compound & space group & case & method & remark & result \\
\hline
HF-promoted cleavage of the Si–F bond by H2O in aqueous Si(OSiH3)(OH)2–F (a model cluster for fluorinated SiO2) & - & 3 additional explicit water molecules, 1 M etchant, associative mechanism & B3LYP-D4/C-PCM & this method missed its lab check & G(top) − G(bottom) at 25 °C for the two points that set the ωB97M-V barrier 74.4 kJ/mol \\
single F atom adsorbed on free-standing puckered GeS monolayer & - & - & rev-vdW-DF2 & - & charge state with the lowest formation energy at midgap EF -1 e \\
diffusion of the Ni self-interstitial along the (101) twin boundary in MnP-type NiSi & - & - & r²SCAN & not checked against measurements; a path might leave an antisite behind & [-101] migration barrier 1.99 eV; lowest activation energy for migration along the boundary minus that in the bulk -1.82 eV; migration barrier in the easiest direction minus the bulk's, plus the segregation energy -3.40 eV \\
gallium arsenide & F-43m & (110) antiphase boundary, after a lateral shift from the ideal structure & r²SCAN & not checked against measurements & planar fault energy 489 mJ/m² \\
rhodium aluminide & Pm-3m & free-standing (100) nanofilm (thickness 1.94 nm), 13-atomic-layer slab with two Al-terminated surfaces & r²SCAN & magnetic here, unlike the bulk, perhaps spuriously & relaxed d_1,2 (top layer = 1) 1.421 Å; relaxed d_2,3 (top layer = 1) 1.543 Å; relaxed d_3,4 (top layer = 1) 1.497 Å \\
NH2/NH-terminated a-Si3N4 (4.3 NH2 nm⁻², 4.3 NH nm⁻²) & - & etch step (*N)3Si(NH2) + HF(g) + H2O(g) → (*N)2SiF(NH2) + *NH + H2O(g) (HF breaking the Si-N back bond, with H2O as the proton's relay), at the Si atom initially coordinated to four N atoms at 1.72, 1.75, 1.77 and 1.77 Å, breaking the 1.77 Å bond, 1.16 nm² supercell & RPBE//r²SCAN+rVV10 & r2SCAN+rVV10 missed its lab check on barriers; a lower path may exist; its edge-sharing tetrahedra may be unusually reactive; one patch of a glass that a learned potential made; one site of one small amorphous model; the surface is metastable, as it has a lower form & intrinsic activation barrier (referenced to the adsorbed reactants) 1.78 eV; TS energy relative to isolated reactants 1.11 eV; transition-state energy relative to the adsorbed products 1.77 eV \\
ferroelectric orthorhombic hafnium oxide & - & O_i-H_i, charge 0, spin 1/2, about C1 symmetry, nucleus: Hf with 7 O at 2.09 to 2.21 Å, 3.6 Å from the atom with the most spin & DD-PBE0 on HSE06 geometries & this charge is never the stable one; the electron may be partly the host's own & spin density integrated over the atom's Voronoi cell 0.002 electrons \\
gas-phase reaction SiH3Me → SiHMe + H2 & - & - & transition-state theory on CCSD(T)//PBE0-D3(BJ) & not checked against measurements & log10(k∞/s⁻¹) at 200 °C -14.6; log10(k∞/s⁻¹) at 300 °C -9.5; log10(k∞/s⁻¹) at 400 °C -6.0 \\
amorphous-phase InGaZnO4 & - & In atom (neighbours O at 2.06, 2.10, 2.18, 2.21 and 2.24 Å; nearest metal Ga at 3.13 Å; 5.1 Å from the defect) at an O vacancy holding two H (charge +1; as one H on metal and a hydroxyl; the missing O was bonded to 1 In and 2 Ga; nearest metals Ga at 2.0 Å, Ga at 2.2 Å, In at 2.3 Å, Zn at 2.9 Å and Zn at 3.0 Å) & r²SCAN & a learned potential made the glass; it may ionize in a larger cell; this form is never the stable one in HSE06 & atomic s spin population ρs in the PAW sphere 0.010 electrons; p component of the local spin magnetization in the PAW sphere 0.003 electrons; on-site d spin population (PAW sphere) 0.000 electrons \\
diffusion of the Rh vacancy along the coincidence interface of RhAl(110) with O-terminated α-quartz SiO2(0001) & - & matched at 10:6 surface cells, rotated by 0°, SiO2 strained by 0.9% and -1.1% & PBEsol & the same calculation in r2SCAN missed its lab check; an idealized interface; metastable, as the host can rebuild around the defect & [001] migration barrier 2.60 eV; [1-10] migration barrier 2.84 eV; lowest activation energy for migration along the boundary minus that in the bulk -0.97 eV; migration barrier in the easiest direction minus the bulk's, plus the segregation energy -2.57 eV \\
non-crystalline In–Ga–Zn oxide with [In]:[Ga]:[Zn] = 1:3:6 & - & O atom (bonded to 4 Zn; 3.08 Å from the defect) at interstitial H (charge -1; as a hydroxyl; nearest metals Zn at 2.4 Å, Zn at 2.7 Å, In at 2.7 Å, In at 2.7 Å and In at 2.8 Å) & r²SCAN & such values missed their lab check; a learned potential made the glass; metals trap two of the electrons, and in HSE06 such forms are almost never as stable as charge +1; includes a lasting rearrangement of the glass & ¹⁷O NMR quadrupolar coupling parameter C_Q -1.49 MHz; quadrupolar asymmetry parameter ηQ 0.18 \\
polar o-phase (Pca21) Hf0.5Zr0.5O2 (111) layer between two grounded Rh (111) contacts & - & 6 cation planes thick, ordered alloy, fcc Rh strained to fit the film, abrupt single-domain model, polarization counted from cubic fluorite, polarized from bottom to top, with one O vacancy just under cation plane 6 from the bottom (by its place in the cubic fluorite), on a site that is threefold in the bulk, one per 45 Å², neutral cell, planes counted from the interface that the polarization points away from & r²SCAN+rVV10 & not checked against measurements & defect-induced band shift in cation layer 1 with respect to the Fermi level -0.12 eV; defect-induced band shift in cation layer 2 with respect to the Fermi level -0.24 eV; defect-induced band shift in cation layer 3 with respect to the Fermi level -0.39 eV; defect-induced band shift in cation layer 4 with respect to the Fermi level -0.49 eV; defect-induced band shift in cation layer 5 with respect to the Fermi level -0.58 eV; defect-induced band shift in cation layer 6 with respect to the Fermi level 0.00 eV \\